DFT results

We ran HSE06 on an O vacancy near the interfaces of HfO<sub>2</sub> over SiO<sub>2</sub> on Si(001) (within amorphous SiO<sub>2</sub>, 0.4 Å from interface 3 (second SiO<sub>2</sub>/HfO<sub>2</sub> boundary), site bound to 2 Hf + 1 Si) (remark: one site in one model; this method missed its lab check) and found that its isotropic Hf-177 hyperfine coupling of the atom with the most spin (charge state +1) is 245.4 MHz.

When near-interfacial oxygen vacancy in the HfO<sub>2</sub>/GaAs(110) system (4.2 Å into amorphous HfO<sub>2</sub> from interface 1, the upper GaAs(110) face against HfO<sub>2</sub>, site bonded to 4 Hf) is calculated with HSE06 (remark: one site in one model; this method missed its lab check), the isotropic Hf-177 hyperfine coupling of the atom with the most spin (charge state -1) is 199.1 MHz.

We ran HSE06 on near-interface Hf_Al in an a-HfO<sub>2</sub>/a-Al<sub>2</sub>O<sub>3</sub> stack (site in the amorphous Al<sub>2</sub>O<sub>3</sub> film, 0.4 Å off interface 1, CN = 5 (O)) (remark: one site in one model; this method missed its lab check) and found that its isotropic Hf-177 hyperfine coupling of the atom with the most spin (charge state 0) is 313.9 MHz.